Computed values

formula & case & theory & remark & average out-of-plane polar cation–anion displacement in the bulk [Å] \\
\hline
polar Pca2_1 Hf$_{0.5}$Zr$_{0.5}$O$_2$(001) slab between the O faces of two RuO$_2$(100) electrodes shorted together & 8 cation planes thick, ordered alloy, rutile RuO2 strained to fit the film, abrupt single-domain model, polarization counted from cubic fluorite, with 1/2 H added for each outermost cation at its top interface, polarized toward the top interface & r2SCAN+rVV10 & not checked against measurements & 0.29 \\
MFM capacitor of tetragonal (P4mm) PbZr$_{0.5}$Ti$_{0.5}$O$_3$ (001) with its Rh-terminated RhAl(001) top and bottom electrodes shorted & 17 cation planes thick, ending in (Zr,Ti)O2, ordered alloy, CsCl-type RhAl strained to fit the film, abrupt single-domain model & r2SCAN+rVV10 & not checked against measurements & 0.42 \\
MFM capacitor of tetragonal (P4mm) PbZr$_{0.5}$Ti$_{0.5}$O$_3$ (001) with its TiC(001) top and bottom electrodes shorted & 16 cation planes thick, ending in (Zr,Ti)O2 below and PbO above, ordered alloy, rock-salt TiC strained to fit the film, abrupt single-domain model, polarized away from the top interface & r2SCAN+rVV10 & not checked against measurements & 0.42 \\
polar Pca2_1 Hf$_{0.5}$Zr$_{0.5}$O$_2$(001) slab between the N faces of two TiN(111) electrodes shorted together & 8 cation planes thick, ordered alloy, rock-salt TiN strained to fit the film, abrupt single-domain model, polarization counted from cubic fluorite, with 1/2 O added and 1/2 H added for each outermost cation at its top interface, polarized toward the top interface & r2SCAN+rVV10 & not checked against measurements & 0.29 \\